At the PBEsol at r²SCAN's lattice level, the B<sub>Ga</sub>–Zn<sub>Ga</sub> pair in GaAs (charge -1, Cs symmetry) shows a ⟨d(B–As)⟩ (defect B, 4 neighbors, 64-site cell, 1 k-point) of 2.166 Å.